Computed values

With PBEsol+SOC, we obtain for Fe2AgAl3 (P4/mmm, no. 123) a density of states within about 0.2 eV of the Fermi level of 0.774 states/eV per atom, a largest spin moment on one atom of 0.412 μB and a largest orbital moment on one atom, in size of 0.023 μB.
Calculations on WTiS2Se2 (P-6m2, no. 187) (under biaxial strain of +1.2% in the (0001) plane) with GFN1-xTB (tight binding) (remark: doubtful: it relaxed to a cell whose proportions differ from the given one's by over 8%) yield a density of states within about 0.2 eV of the Fermi level of 0.826 states/eV per atom, an energy relative to the unstrained cell of 2.879 meV/atom and a mean in-plane stress, positive in tension of 2.134 GPa.
With DFT-LDA, we obtain for Sc2V2SiGe (I4mm) a density of states within about 0.2 eV of the Fermi level of 1.190 states/eV per atom.
Calculations on Nb3WC2N2 (P3m1, no. 156) with r²SCAN yield a density of states within about 0.2 eV of the Fermi level of 0.218 states/eV per atom.
With WC, we obtain for PdIn (Pm-3m, no. 221) (ε_biax = +3% in the (111) plane, all other strains zero) a density of states within about 0.2 eV of the Fermi level of 0.399 states/eV per atom and a mean Fermi velocity of 8.987 10⁵ m/s.
Calculations on T′-lanthanum cuprate (shear strain of +2.4% between the [100] and [001] directions) with DFT-LDA yield a density of states within about 0.2 eV of the Fermi level of 0.170 states/eV per atom, an energy relative to the unstrained cell of 1.305 meV/atom and a shear stress of 1.258 GPa.
Calculations on Zr2NbSi2 (P4/mbm) (-3.6% uniaxial strain along [110]) with GGA-PBEsol yield a density of states within about 0.2 eV of the Fermi level of 0.420 states/eV per atom, an energy relative to the unstrained cell of 20.59 meV/atom and a uniaxial stress, positive in tension of -10.33 GPa.
Calculations on FeAlGe (I4mm, no. 107) with GGA-PBEsol yield a density of states within about 0.2 eV of the Fermi level of 0.282 states/eV per atom, a mean Fermi velocity of 4.202 10⁵ m/s, a spin polarisation near the Fermi level of 51.02 %, a shear modulus (Hill average) of 85.17 GPa, a Young's modulus (Hill average) of 215.4 GPa and an elastic constant C11 of 215.4 GPa.
With DFT-LDA, we obtain for Y3Te2Se2 (C2/m, no. 12) a density of states within about 0.2 eV of the Fermi level of 0.289 states/eV per atom.
Calculations on C54 titanium digermanide with optB88-vdW yield a density of states within about 0.2 eV of the Fermi level of 0.375 states/eV per atom.
Calculations on Gd2B3C2 (Cmmm) (-0.75% uniaxial strain along [001]) with HSE yield a density of states within about 0.2 eV of the Fermi level of 0.216 states/eV per atom, a spin polarisation near the Fermi level of 13.30 % and a largest spin moment on one atom of 7.053 μB.
Calculations on Zr4V5 (I4/mmm) (on the lattice of Ta4V5) with r²SCAN (remark: doubtful: the cells may be in different spin or electronic states, so their differences needn't come from the stated change) yield a density of states within about 0.2 eV of the Fermi level of 1.308 states/eV per atom.
Calculations on MoW2Al6 (C222) (at 6 GPa) with HSE yield a density of states within about 0.2 eV of the Fermi level of 0.496 states/eV per atom.
Calculations on HCl (Fm-3m) (at 1.5 GPa) with r2SCAN-L yield a density of states within about 0.2 eV of the Fermi level of 0.313 states/eV per atom and a mean Fermi velocity of 2.884 10⁵ m/s.
Calculations on B2 rhodium aluminide (Pm-3m, no. 221) (under biaxial strain of +2% in the (110) plane) with r²SCAN yield a density of states within about 0.2 eV of the Fermi level of 0.303 states/eV per atom, a mean Fermi velocity of 5.340 10⁵ m/s, an energy relative to the unstrained cell of 12.06 meV/atom and a mean in-plane stress, positive in tension of 7.028 GPa.
Calculations on Ti2Al7 (Fmmm) with rMS-RPBEl yield a density of states within about 0.2 eV of the Fermi level of 0.486 states/eV per atom.
Calculations on Cs2NbBr4I2 (I4/mmm) with SOGGA yield a density of states within about 0.2 eV of the Fermi level of 1.020 states/eV per atom.
With v2-sregTM, we obtain for Sc4In3Se (Cmmm, no. 65) (fixed Sc4In3Te cell) a density of states within about 0.2 eV of the Fermi level of 0.696 states/eV per atom.
Calculations on CaScTl6 (P4/mmm) with r²SCAN yield a density of states within about 0.2 eV of the Fermi level of 0.638 states/eV per atom.
With r²SCAN, we obtain for MoIr3Pt2 (C2/m, no. 12) a density of states within about 0.2 eV of the Fermi level of 0.821 states/eV per atom.
Calculations on Fe3Ge (Fm-3m) with GGA-PBEsol yield a density of states within about 0.2 eV of the Fermi level of 0.760 states/eV per atom, a mean Fermi velocity of 2.706 10⁵ m/s, a spin polarisation near the Fermi level of -21.24 %, a shear modulus (Hill average) of 82.49 GPa, a Young's modulus (Hill average) of 220.2 GPa and an elastic constant C11 of 268.4 GPa.
Calculations on Ru3AgCu4 (P2/m) with GGA-PBEsol yield a density of states within about 0.2 eV of the Fermi level of 0.994 states/eV per atom.
Calculations on Zr2HfPdSi4 (Pm) (+1.2% uniaxial strain along [100]) with GGA-PBEsol yield a density of states within about 0.2 eV of the Fermi level of 0.536 states/eV per atom, an energy relative to the unstrained cell of 1.373 meV/atom and a uniaxial stress, positive in tension of 1.936 GPa.
With optPBE-vdW, we obtain for PdAg2O (Cmcm) a density of states within about 0.2 eV of the Fermi level of 0.243 states/eV per atom.
Calculations on Sr2RhAl (R3m, no. 160) with HSE yield a density of states within about 0.2 eV of the Fermi level of 0.616 states/eV per atom and a mean Fermi velocity of 4.891 10⁵ m/s.
With BEEF-vdW, we obtain for NiCu2Sn4 (C2/m) a density of states within about 0.2 eV of the Fermi level of 0.353 states/eV per atom.
Calculations on Ti5Cr (Cmmm, no. 65) with WC yield a density of states within about 0.2 eV of the Fermi level of 1.278 states/eV per atom.
Calculations on Cr2Ru (Fd-3m, no. 227) (at 3 GPa) with optB88-vdW yield a density of states within about 0.2 eV of the Fermi level of 0.752 states/eV per atom.
With r²SCAN, we obtain for HgAt (Fm-3m) a density of states within about 0.2 eV of the Fermi level of 0.625 states/eV per atom and a mean Fermi velocity of 6.792 10⁵ m/s.
With GGA-PBEsol, we obtain for Sr6In2O (Fm-3m) (+1% uniaxial strain along [111]) a density of states within about 0.2 eV of the Fermi level of 1.209 states/eV per atom, an energy relative to the unstrained cell of 0.521 meV/atom and a uniaxial stress, positive in tension of 0.524 GPa.
With HSE, we obtain for Mg3Y4Ag (P4/mmm) (-1% biaxial strain in the (110) plane) a density of states within about 0.2 eV of the Fermi level of 0.689 states/eV per atom.
Calculations on Pd3Se4 (C2/m, no. 12) with GAM yield a density of states within about 0.2 eV of the Fermi level of 0.484 states/eV per atom.